Computed values

Q: What does WC give for PbSi7C2Ge6 in Imm2 (+1.6% uniaxial strain along [001])?
A: The electronic DOS in a window of about ±0.4 eV centered on the Fermi energy is 0.230 states/eV per atom.

Task: estimate the vdW-DF-cx result for AlB2-type VB<sub>2</sub>.
Answer: electronic DOS in a window of about ±0.4 eV centered on the Fermi energy 0.396 states/eV per atom

Task: estimate the HSE06 hybrid DFT result for WIrRh2 in Cmcm.
Answer: electronic DOS in a window of about ±0.4 eV centered on the Fermi energy 0.516 states/eV per atom, highest Γ-point phonon frequency of the simulation cell 247.8 cm^-1 and mixing energy relative to WIr<sub>3</sub> and WRh<sub>3</sub> in the P63/mmc structure -2.960 meV atom⁻¹

Q: What does DFT (PBEsol) give for CrCu4 in C2/m?
A: The electronic DOS in a window of about ±0.4 eV centered on the Fermi energy is 0.659 states/eV per atom and the highest Γ-point phonon frequency of the simulation cell is 278.5 cm^-1.